amorphous form of InGaZnO4, O atom (neighbours Ga at 1.87 Å (which has 4 O), Ga at 2.02 Å (5 O), In at 2.27 Å (6 O), In at 2.45 Å (6 O)), defect-free, quenched sample 4, 1 eV broadening, energy scale calibrated to ZnO's measured peak by r²SCAN with half a core hole (remark: such values missed their lab check; a learned potential made the glass) → O K-edge absorption threshold (taken at a cross-section of 0.25 Mb) 532.29 eV, E_centroid (O K-edge XAS, 528–548 eV) 538.87 eV, oxygen K-edge absorption peak energy (1st of 2 peaks) 534.8 eV, O K-edge NEXAFS peak energy (2nd peak out of 2) 538.9 eV
a-SiO2 with a surface OH coverage of 4.1 per nm², reaction [C4H9O3P]H* + HfCl4 → [C4H9O3P]HfCl3* + HCl at a full inhibitor layer of butylphosphonic acid (bound by BuPO3H2 + OH* → PC4H10O3* + H2O; 3.4 per nm²), less one molecule per cell,, 1.45 nm² cell, gas at 10 Pa by transition-state theory on optB88-vdW//r²SCAN+rVV10 (remark: not checked against measurements; from a constrained structure, not a true saddle; one patch of a glass that a learned potential made; the constraint may raise the top; the products lie above the transition state; the separated products may be too high; the slab has a lower form; with estimated vibrations) → log10(net TOF / s⁻¹) at 150 °C, without competing reactions 1.6, log10(net TOF / s⁻¹) at 250 °C, without competing reactions 3.9, log10(net TOF / s⁻¹) at 350 °C, without competing reactions 4.1